C$_{9}$H$_{8}$BrNTe (space group P$\bar{1}$, No. 2) | r²SCAN+D3(BJ) (remark: doubtful: it includes the strain energy of another functional's geometry) | E$_{f}$: 0.1 eV/atom
IrZrLiSi (space group F$\bar{4}$3m, No. 216) | DFT-LDA | bulk modulus K: 189 GPa
Ni$_{3}$Co$_{4}$Ag (space group P3m1, No. 156), -1.5% isotropic strain within the (0001) plane | EAM (force field) | cell volume per atom: 12 A^3/atom
Cr2PdSe6 (space group P-31m), at 2 GPa | vdW-DF2 | total magnetic moment per atom: 0.5 μB/atom